DFT results

Ba3Pd8Bi (R3m, no. 160) | r²SCAN | imaginary dielectric function ε2 (interband only) at 3 eV 14 | imaginary dielectric function ε2 (interband only) at 5 eV 6.9